Computed values

monolayer WSe2 on a polar monolayer of α-In2Se3-type Ga2Se3, 2×2 on √3×√3 cells, rotated by 30°, the polar layer strained to fit, as the polar layer's dipole switches from away from WSe2 to toward it by r2SCAN+rVV10 (remark: not checked against measurements) -> Δ[φ(vacuum above) − φ(vacuum below)] 2.397 V